Computed values

Within r²SCAN+D3(BJ), MgSnO2 (Pmm2, no. 25) (Pmm2 ordering, 67% unlike pairs) is found to have a ΔE relative to the Imma configuration of 14.24 meV per atom.